Ac(OH)2Cl (space group Pnma) by r2SCAN -> n-type DOS effective mass 0.41 m_0, effective density of states in the conduction band at 300 K 6.5e+18 cm^-3, energy separation to the next conduction band 0.16 eV, hole effective mass mh* 1.8 m_0, effective hole mass for density of states calculations 1.9 m_0, Nv at 300 K 6.4e+19 cm^-3